DFT results

[DFT-PBE] TiWO4 (space group Cmmm): lowest optical phonon at the zone centre (negative if imaginary) = 126.7 cm⁻¹
[DFT-PBE] Mo2LaLiO8 (space group I-4): lowest optical phonon at the zone centre (negative if imaginary) = -147.0 cm⁻¹
[SevenNet-l3i5+D3(BJ) (machine-learned potential)] CaNaBO3 (space group C2/c): lowest optical phonon at the zone centre (negative if imaginary) = -51.29 cm⁻¹
[DFT-PBE] cubic strontium titanium trioxide, using the CaTiO3 cell parameters: lowest optical phonon at the zone centre (negative if imaginary) = 54.66 cm⁻¹, mean electronic relative permittivity = 6.251, long-wavelength refractive index (mean over directions) = 2.500, birefringence (extraordinary less ordinary index) = 0.000; vs experiment: unstrained SrTiO3 (cubic, Pm-3m): refractive index = 2.41 (298 K); unstrained SrTiO3 (perovskite, Pm-3m): electronic permittivity = 5.2; unstrained SrTiO3 (phase not stated): size of the birefringence = 0.0024 (single crystal, fully 18O-substituted, approximate low-temperature maximum, under 1.40 kV/cm along [110], rotating analyzer)